{"formula": "wurtzite GaN", "sg": "P63mc", "case": "vacancy of Ga next to interstitial F, charge -1, spin 1/2, about C1 symmetry, nucleus: Ga with 4 N at 1.93 to 1.95 Å, 1.93 Å from the atom with the most spin", "xc": "DD-PBE0 on HSE06 geometries", "remark": "the isotropic part lacks core polarization", "isotropic hf interaction constant a of ⁶⁹Ga [MHz]": -91.3, "dipolar hyperfine coupling T(⁶⁹Ga) (A∥ = A_iso + 2T) [MHz]": 3.24}